DFT results

## Ir (Fm-3m), Sn solute atom at the (111) surface, (332) vicinal, no reconstruction, step B (close-packed, triangular microfacet), 12.5 Å terraces, Sn_ad on the terrace (fcc hollow), 1 Sn/8.1 Å of step
DFT (PBEsol) results
remark: not checked against measurements; on a coarse k-mesh
site energy referenced to the most favourable on-terrace adatom site: 0.01 eV